According to r2SCAN+rVV10, interstitial Si in Bi3SbTe6 (space group R-3m) (an ordered alloy) has a Bader charge of the Si atom in charge state +4 of 0.89 e and a Bader charge of the Si atom in charge state +2 of 0.49 e. At the r2SCAN+rVV10 level, one He atom in amorphous Hf2Si2O5N2 (remark: not checked against measurements; a learned potential made the glass) shows a median permeation activation energy E_P (5 cells, maximum along the most favorable pathway through the glass, measured from the free gas) of 0.85 eV and a ZPE-corrected E_a for permeation (energy maximum on the lowest-barrier route through the amorphous solid, relative to the free gaseous permeant, median of 5 cells) of 0.91 eV. At the r2SCAN+rVV10 level, a free-standing (110)-cut membrane of rutile-structured SnO2 (P42/mnm) comprising 6 cationic layers (2×1 cell, bare, doped with 2 N for O and 1 O vacancy per 43 Å² cell, dopants in the middle layers) (remark: not checked against measurements) shows a mean number of cations bound to N of 3, an average nearest-neighbor bond length of N of 1.975 Å, an avg. N partial charge (Bader) of -1.55 e, a shortest N–N distance of 3.90 Å, a shortest N–V_O distance of 2.31 Å and a mean bond-vector change far from the dopant atoms of 0.02 Å. At the r2SCAN on r2SCAN+rVV10 geometries level, a free-standing (110) film of 6 cation layers cut from rutile (P42/mnm) TiO2 (2×1 cell, bare, doped with 2 Lu for Ti and 1 O vacancy per 38 Å² cell, dopants in the second cation layer) (remark: the same calculation in r2SCAN+rVV10 missed its lab check) shows a segregation energy of Lu from the film's middle, negative if favorable of -0.475 eV per Lu. At the r²SCAN level, substitutional Mg on the Ga site at the P core of the Lomer edge dislocation in GaP (space group F-43m) (Burgers vector 1/2⟨110⟩, line along ⟨110⟩, glide plane (001), core structure: 5/7 ring, one defect per 15.4 Å of line) (remark: the crystal between the cell's cores is strongly sheared) shows a distance between Mg and its closest neighboring atom at the core, charge -1 of 2.53 Å, a Löwdin atomic charge of Mg at the dislocation core (defect charge state -1) of 1.42 e, a distance from the dislocation core center to the most stable site, q = -1 of 3.4 Å and a ΔV/V (Voronoi) of its most favorable site in the clean core (q = -1) of 18.0 %. According to CCSD(T)//ωB97X-D3(BJ), the gas-phase dissociation CuCp(NH3) → Cu(NH3) + Cp (remark: not checked against measurements) has a bond cleavage energy at 0 K of 3.65 eV. According to HSE06 ΔSCF on r2SCAN+rVV10 geometries, a surface Zr atom (bonded to 6 O, and to I of the adsorbate; 1.7 Å below the adsorbate-free surface's top heavy atom) beside reacted HI (split into I (on Zr) and H (on O)) on monoclinic ZrO2(-111) hydroxylated to 4.5 bridged OH groups/nm² (0.75 nm⁻² coverage) (remark: its lab check passed, but had no case like this; other products may be lower; less sure for a transition metal in a compound) has a Zr 3d5/2 relative binding energy (substrate line set to zero) of 0.04 eV. At the RPBE//rev-vdW-DF2 level, iodine loss from adsorbed SiCl3I (SiCl3I* → SiCl3* + I*) on the Mo/Si-terminated (110) slab of tetragonal MoSi2 (remark: not checked against measurements) shows an energy of reaction with all species adsorbed separately of -0.50 eV. According to HSE, gold on the gallium site in β-Ga2O3 (space group C2/m) (charge -1, spin 1/2, on the Ga site with 6 O at a mean 2.00 Å, about C1 symmetry, nucleus: Ga with 4 O at 1.80 to 1.86 Å, 3.38 Å from the atom with the most spin) has a C_Q(⁶⁹Ga) of 21.2 MHz, an EFG asymmetry parameter η of 0.24, a net spin within the atom's Voronoi cell of 0.004 electrons, a s-orbital spin population in the atom's PAW sphere of 0.001 electrons, a N_p↑ − N_p↓ in the atom's PAW sphere of 0.002 electrons and a d-orbital spin population in the atom's PAW sphere of 0.001 electrons. According to PBEsol ΔSCF on r2SCAN+rVV10 geometries, a surface Hf atom (bonded to 6 O, and to O of the adsorbate; 1.9 Å below the adsorbate-free surface's top heavy atom; one of 2 alike) beside the adsorbed product of the step Cr(CO)6 → Cr(CO)5* + CO on hydroxylated monoclinic HfO2(-111), with 2.3 terminal OH and 2.3 bridging OH per nm² (coverage 0.76 per nm²) (remark: its lab check passed, but had no case like this; its calibration, in a metal, may not carry over; the product may have lower forms; less sure, as electrons probably drifted into a level that the hole pulls down; less sure for a transition metal in a compound) has a Hf 4f7/2 binding energy (referenced to the vacuum level of the adsorbate-free surface, calibrated to one measured line) of 21.13 eV. At the level of a mean-field microkinetic model on rev-vdW-DF2 (worse than guessing on published processes), thermal ALD of Ru on Ru(0001) from Ru(Me-amd)2(CO)2, then AlH3(N(CH3)3) (doses: 10 Pa for 2 s then 100 Pa for 10 s, with 5 s purges, Me-amd: N,N'-dimethylacetamidinate) (remark: this model missed its lab check; the precursor already loosens a ligand as it lands; the model has no sink for the precursor's carbon, so any that stays limits growth; by-products leave only because the model's crowding weakens their binding; the cycles deposit an excess of the co-reactant's metal, with solid AlN favoured; the co-reactant alone keeps depositing its own metal) shows a net number of Ru atoms deposited per unit area per cycle at 100 °C of 0.00 atoms/nm² and a net number of Ru atoms deposited per unit area per cycle at 200 °C of 0.00 atoms/nm². According to HSE, interstitial H in amorphous In-Sn-Zn-O with an In:Sn:Zn atomic ratio of 4:1:1 (model 2 (150 atoms/cell), Fermi level at E_C, reservoir ½H2) (remark: a learned potential made the glass; not checked against measurements; includes a lasting rearrangement of the glass) has a ΔE_f of OH adjacent to two trapped electrons at its lowest-energy site (q = -1) of 0.59 eV.